Computed values

Task: estimate the r2SCAN with independent particles and HSE06's gap, where absorption reaches 1 per μm result for monoclinic TiHfMg2Cu4O8 in C2 (remark: by direct transitions alone, 0.06 eV above the indirect gap).
Answer: threshold energy hν for an absorption coefficient of 1 per micron 3.05 eV

Q: What does HSE06, on the structure from r2SCAN give for In6MoO12 in R-3?
A: The HSE06 electronic dielectric constant is 4.78.

Task: estimate the r2SCAN result for ZrRuRhAl in P63mc.
Answer: volume per atom 16 Å³/atom

Q: What does r2SCAN+rVV10 give for tetragonal Zn2MgS3 in I-4m2?
A: The volume per atom is 20 Å³/atom.

Q: What does r2SCAN give for CoNi4Si10 in I4/m?
A: The crystallographic density Dx is 4.98 g/cm^3, the decomposition energy (negative if stable) is 1 meV per atom, the cohesive energy is 5.06 eV/atom and the DOS at the Fermi level is 0.18 per eV per atom.

Task: estimate the HSE06 result for cubic Mg2GeS4 in Fd-3m.
Answer: computed bandgap 1.3 eV

Q: What does r2SCAN give for the (130) face of orthorhombic ZnMg2O3 in Immm?
A: The γ_surf is 1.0 J/m2.

Q: What does r2SCAN+U give for GaCrVO4Cl in C2/m?
A: The formation energy is -2.1 eV/atom.

Q: What does r2SCAN give for trigonal V3Li2Se4 in P-3m1?
A: The net magnetization is 0.0 μB per atom.

Q: What does r2SCAN give for orthorhombic BiAs in Pnma?
A: The modulus of rigidity (G) is 14 GPa and the Young's modulus E is 36 GPa.

Task: estimate the r2SCAN result for trigonal PtLi3Ge2 in P-3m1.
Answer: net magnetization 0.0 μB per atom

Q: What does r2SCAN give for cubic Co10FeB3 in Fm-3m?
A: The formation energy is -0.1 eV/atom.

Task: estimate the r2SCAN+rVV10 result for monoclinic ZnI2O6 in P21.
Answer: modulus of rigidity (G) 22 GPa and Young's modulus E 57 GPa

Task: estimate the r2SCANh result for CaTa2O6 in Pmn21.
Answer: net magnetization 0.0 μB per atom

Task: estimate the r2SCAN result for orthorhombic ZnFe2 in Immm.
Answer: net magnetization 1.7 μB per atom

Q: What does r2SCAN give for the (101) face of orthorhombic Al3Co2Mn5V2 in Immm?
A: The workfunction is 3.8 eV.

Q: What does HSE06 give for rhombohedral IrAuS2 in R-3m?
A: The volume per atom is 19 Å³/atom.

Q: What does r2SCAN+rVV10 give for cubic Sc8Sb7Te in Fm-3m?
A: The modulus of rigidity (G) is 44 GPa and the Young's modulus E is 109 GPa.

Q: What does r2SCAN give for orthorhombic MoV5Ge2 in Amm2?
A: The volume per atom is 14 Å³/atom.

Q: What does AMSET (on r2SCAN's bands) give for HgZnAsCl in Pna21 (wavelength: 355, thickness: 2000, diameter: 80, bias: 5, gap: HSE06, bands: semilocal)?
A: The μe in the photodiode is 53.2 cm²/(V s) and the μp in the photodiode is 1.9 cm²/(V s).

Task: estimate the Boltzmann transport at a constant relaxation time (r2SCAN's bands fitted to HSE06's, with spin-orbit coupling) result for As2S3 in R3c (temperature: 600, bands: hse06, doping: 21).
Answer: p-type PF_max (600 K, τ = 10 fs) 8.6 μW/(cm K²), doping-optimized p-type power factor along the most favorable axis at 600 K for a 10 fs scattering time 12.4 μW/(cm K²) and p-type PF_best/PF_worst at 600 K and the optimal doping for the best axis 1.9

Q: What does r2SCAN+U give for monoclinic V3HfO8 in Pc (remark: the magnetic order is undecided)?
A: The net magnetization is 0.1 μB per atom.

Q: What does r2SCAN, for the best-conducting or the mean polarisation give for orthorhombic Ti4CoI3 in Amm2 (wavelength: 555, thickness: 200) (remark: above a zero of ε1 at 0.41 eV that is too damped to count)?
A: The energy ħω_pl of the lowest plasma resonance (highest-conductivity or mean polarisation) is 16.42 eV.

Q: What does r2SCAN+rVV10 give for Ca2PrAs2Br in P-3m1 (remark: 4f levels left out)?
A: The computed bandgap is 0.7 eV.